DFT results

With HSE06 ΔSCF on r2SCAN+rVV10 geometries, we obtain for a surface Hf atom (bonded to 7 O; 1.5 Å below the surface's top heavy atom; one of 4 alike) of (001)-oriented monoclinic HfO$_2$ after surface hydroxylation (7.6 × 10¹⁴ OH/cm² in bridging sites) (remark: its lab check passed, but had no case like this; less sure for a transition metal in a compound) a XPS chemical shift of Hf 4f7/2 from the substrate component of 0.15 eV.